Simulation summary

| compound | space group | case | experiment | theory | remark | result |
|---|---|---|---|---|---|---|
| aluminum | - | - | - | SCAN | - | N(E_F) 0.404 states/eV per atom; average v_F 14.49 10⁵ m/s |
| rutile-type zirconium dioxide | P4₂/mnm | - | - | revTPSS | doubtful | effective mass of electrons 0.80 m0 |
| yttrium niobate | P4̄m2 | - | - | GGA-PBE | - | directional harmonic mean hole mass ⟨1/m_h*⟩⁻¹ 1.461 m0 |
| copper | - | - | transverse speed of sound = 2.27 km/s (298 K), Debye temperature = 315 K (3-layer polytype, calorimetric, fitted where Cm = half of 3R), C11 = 168.4 GPa (cubic, single crystal, 298 K), C12 = 123.9 GPa (single crystal, 298 K) | GGA-PBE | - | transverse wave speed c_T in a polycrystalline solid 2.412 km s⁻¹; θ_D from elastic constants 352.1 K; stiffness matrix element C11 227.1 GPa; stiffness matrix element C12 71.57 GPa; stiffness matrix element C13 124.2 GPa; stiffness matrix element C33 175.0 GPa |
| CoAlO₃ | R3̄ | at 9 GPa | - | GGA-PBEsol | - | mean atomic volume 8.2 Å³ per atom |
| In₄NPAs₂ | R3m | - | - | PET-OMat-S (machine-learned potential) | - | VRH shear modulus G 26.07 GPa; Young's modulus (Voigt–Reuss–Hill average) 68.04 GPa; stiffness matrix element C11 92.32 GPa; stiffness matrix element C12 40.01 GPa; stiffness matrix element C13 35.58 GPa; stiffness matrix element C33 117.7 GPa |
| AlIn5P6 | Cm | - | - | TPSS | doubtful: it includes the strain energy of another functional's geometry | enthalpy of formation -0.27 eV/atom |
| Sn₃PtS₈ | R3̄m | - | - | GGA-PBEsol | without LO-TO splitting | highest-frequency Γ mode without LO–TO splitting 337 1/cm |
| In4PAs3 | P-43m | +1.6% uniaxial strain along [111] | - | MS2 | - | mean atomic volume 27.9 Å³ per atom |
| ordered Hf₀.₆Zr₀.₂Ti₀.₂N | Imm2 | -0.75% biaxial strain in the (001) plane | - | GGA-PBE | - | average DOS within approximately ±0.2 eV of the Fermi level 0.335 states/eV per atom; strain energy 2.116 meV per atom; mean biaxial stress (tension positive) -3.996 GPa |
| Pt₂NiCuAl₅ | P3m1 | - | - | RPBE | - | average DOS within approximately ±0.2 eV of the Fermi level 0.537 states/eV per atom |
| NbWRh₃Co₃ | P4̄m2 | - | - | GGA-PBE | - | total magnetic moment per atom 0.08 μB/atom |